Simulation summary

sinoite (Si2N2O), under uniaxial strain of +2% in the [100] direction, other dimensions fixed; SCAN; m_e* 0.45 m0
cubic Ag2SeBr6 (space group Fm-3m, cubic); DFT (PBE); m_e* 0.25 m0
orthorhombic Cs2MnS2 (space group Ibam, orthorhombic); DFT (LDA); m_e* 5.66 m0
ZnSiO3 (space group C2/m), +1% uniaxial strain along [010]; DFT (PBE); m_e* 0.31 m0
PbGeSSe (space group Pmn21), +4.5% shear strain between [001] and [100]; DFT (PBE); m_e* 0.29 m0
monoclinic ordered W0.25Mo0.75O3 (space group Pm, monoclinic), ε_[100] = +2.4%, uniaxial; DFT (PBEsol); m_e* 1.13 m0
rhombohedral InGa5N6 (space group R3, rhombohedral); DFT (PBE); m_e* 0.12 m0
trigonal Mg4Ta2Se9 (space group P-3c1, trigonal); DFT (PBEsol); m_e* 0.26 m0
monoclinic WSSe (space group Cm, monoclinic), +1.6% (100) biaxial strain, out-of-plane dimension fixed; PBE+D3(BJ); m_e* 0.49 m0
In2Al3P2As3 (space group R3m); DFT (PBEsol); m_e* 0.09 m0
tetragonal RbScF4 (space group P4/mbm, tetragonal); DFT (LDA) (remark: doubtful); m_e* 2.61 m0
BiSbAs2O10 (space group P-1); LAK; m_e* 0.63 m0
rhombohedral ordered Sc0.5In0.5N (space group R-3m, rhombohedral); rev-vdW-DF2; m_e* 0.71 m0
cubic ZrSiO4 (space group F-43m, cubic); SCAN; m_e* 0.67 m0
alpha-PbO (space group P4/nmm); r²SCAN+rVV10; m_e* 0.32 m0
monoclinic Zr2As3PS12 (space group Pm, monoclinic); DFT (r2SCAN); m_e* 0.87 m0
orthorhombic Cd3MnSe4 (space group Pmm2, orthorhombic); DFT (PBEsol); m_e* 0.10 m0
cubic Cs2AgYCl6 (space group Fm-3m, cubic), ε_[001] = +1.5%, uniaxial; DFT (PBEsol); m_e* 0.37 m0
thenardite (Na2SO4), +4.5% (001) biaxial strain, out-of-plane dimension fixed; DFT (PBEsol); m_e* 0.53 m0
orthorhombic KScHf2O6 (space group Amm2, orthorhombic); DFT (PBEsol) (remark: doubtful); m_e* 1.86 m0
SnSi7C8 (space group P3m1); DFT (PBEsol); m_e* 0.38 m0
monoclinic Ga4Al2SbPAs4 (space group C2, monoclinic), (001) plane strained biaxially by -1%; DFT (LDA); m_e* 0.05 m0
rutile ZnF2 (space group P42/mnm), +3% uniaxial strain along [001]; DFT (r2SCAN); m_e* 0.44 m0
monoclinic ordered In0.5Al1.5O3 (space group Cm, monoclinic); DFT (PBEsol); m_e* 0.34 m0